O-covered Ir(111) (0.25 ML, fcc sites, 2×2), C atom (in C3H5O; bonded to 2 H and 2 C) of reacted EtCOOH (split into C3H5O (on Ir and O) and OH (on Ir)), θ = 0.98 nm⁻² / r2SCAN+rVV10 (remark: other products may be lower) / shortest bond length C-H: 1.09 Å / longest bond length C-H: 1.10 Å / shortest bond length C-C: 1.50 Å / longest bond length C-C: 1.52 Å / height above the adsorbate-free surface's top heavy atom: 2.9 Å
bare β-Si3N4(0001), C atom (in C9H24HfN3; bonded to 3 H, N and Hf) of the adsorbed product of the step Hf(NEtMe)4 → Hf(NEtMe)3* + NEtMe*, coverage 0.67 per nm² / r2SCAN+rVV10 (remark: the surface is metastable, as it has a lower form; the product may have lower forms) / shortest bond length C-H: 1.09 Å / longest bond length C-H: 1.13 Å / bond length C-N: 1.45 Å / bond length C-Hf: 2.39 Å / height above the adsorbate-free surface's top heavy atom: 1.7 Å
hydroxylated (0001) surface of α-Al2O3 with a bridging OH density of 15.3 nm⁻², C atom (bonded to 3 H and Al) of intact adsorbed AlMe, θ = 0.73 nm⁻² / r2SCAN+rVV10 (remark: at best metastable, as a reacted form is lower; a bond of the surface opens) / shortest bond length C-H: 1.09 Å / longest bond length C-H: 1.10 Å / bond length C-Al: 2.03 Å / height above the adsorbate-free surface's top heavy atom: 2.7 Å
gaseous ethylamine (EtNH2), C atom (bonded to 2 H, N and C), in the isolated-molecule limit / r2SCAN+rVV10 / shortest bond length C-H: 1.09 Å / longest bond length C-H: 1.10 Å / bond length C-N: 1.46 Å / bond length C-C: 1.52 Å